Simulation summary

Calculations on a zinc substitutional on scandium (ZnSc) in cubic Al₃Sc (space group Pm3̄m) with DFT (r2SCAN) (remark: not checked against measurements) yield a formation energy relative to that of Zn's most stable site (extreme Al-rich limit, where a native defect costs no energy) of 0.29 eV, a formation energy relative to that of Zn's most stable site (extreme Sc-rich limit, where a native defect costs no energy) of 3.75 eV and a formation energy relative to that of Zn's most stable site (chemical potentials midway between their two extremes) of 2.02 eV. With DFT (r2SCAN), we obtain for Zn on Cu's site in CuAl2 (space group I4/mcm) (remark: not checked against measurements) a formation energy relative to that of Zn's most stable site (extreme Cu-rich limit, where a native defect costs no energy) of 0.75 eV, a formation energy relative to that of Zn's most stable site (extreme Al-rich limit, where a native defect costs no energy) of 0.00 eV and a formation energy relative to that of Zn's most stable site (chemical potentials midway between their two extremes) of 0.08 eV.